| formula | functional | result |
|---|---|---|
| In₀.₃₇₅Ga₀.₆₂₅As₀.₁₂₅Sb₀.₈₇₅/Al₀.₄₃₇₅Ga₀.₅₆₂₅As₀.₁₂₅Sb₀.₈₇₅ interface, strained to In₀.₃₇₅Ga₀.₆₂₅As₀.₁₂₅Sb₀.₈₇₅ (001) | HSE06 + SOC | CBO (second layer − the first layer) 0.481 eV; VBO (first layer − the second layer) 0.110 eV; calculated band gap E_g of the first layer 0.254 eV; calculated band gap E_g of the second layer 0.846 eV |
| Si₁₋ₓGeₓ (x = 0.71875)/Si₁₋ₓGeₓ (x = 0.46875) interface, strained to Si (001) | HSE06 + SOC | CBO (second layer − the first layer) -0.0963 eV; VBO (first layer − the second layer) 0.265 eV; calculated band gap E_g of the first layer 0.630 eV; calculated band gap E_g of the second layer 0.799 eV |
| InₓAl₁₋ₓSb (x = 0.25)/indium arsenide interface, strained to AlAs₀.₁₈₇₅Sb₀.₈₁₂₅ (001) | HSE06 + SOC | CBO (second layer − the first layer) -1.33 eV; VBO (first layer − the second layer) 0.433 eV; calculated band gap E_g of the first layer 1.20 eV; calculated band gap E_g of the second layer 0.307 eV |
| InₓGa₁₋ₓAs (x = 0.125)/Al₀.₀₆₂₅Ga₀.₉₃₇₅As₀.₅₆₂₅P₀.₄₃₇₅ interface, strained to GaAs (001) | HSE06 + SOC | CBO (second layer − the first layer) 0.423 eV; VBO (first layer − the second layer) 0.223 eV; calculated band gap E_g of the first layer 1.09 eV; calculated band gap E_g of the second layer 1.73 eV |
| Si₀.₀₉₃₇₅Ge₀.₈₁₂₅Sn₀.₀₉₃₇₅/Si₀.₅₉₃₇₅Ge₀.₂₈₁₂₅Sn₀.₁₂₅ interface, strained to Si₀.₈₇₅Sn₀.₁₂₅ (001) | HSE06 + SOC | CBO (second layer − the first layer) -0.196 eV; VBO (first layer − the second layer) 0.441 eV; calculated band gap E_g of the first layer 0.533 eV; calculated band gap E_g of the second layer 0.778 eV |
| β-Al0.75Ga1.25O3/β-Al0.25Ga1.75O3 on β-Al0.75Ga1.25O3(−201) | a dielectric-dependent hybrid + SOC | CBO (second layer − the first layer) -0.410 eV; calculated band gap E_g of the first layer 5.95 eV; calculated band gap E_g of the second layer 5.42 eV |
| β-(InₓGa₁₋ₓ)₂O₃ (x = 0.25)/β-(InₓGa₁₋ₓ)₂O₃ (x = 0.125) interface, strained to β-In₀.₅Ga₁.₅O₃ (010) | a dielectric-dependent hybrid + SOC | CBO (second layer − the first layer) 0.173 eV; calculated band gap E_g of the first layer 4.40 eV; calculated band gap E_g of the second layer 4.59 eV |
| InₓGa₁₋ₓAs (x = 0.25)/GaAs₁₋ₓPₓ (x = 0.1875) interface, strained to GaAs (001) | HSE06 + SOC | CBO (second layer − the first layer) 0.339 eV; VBO (first layer − the second layer) 0.171 eV; calculated band gap E_g of the first layer 0.950 eV; calculated band gap E_g of the second layer 1.46 eV |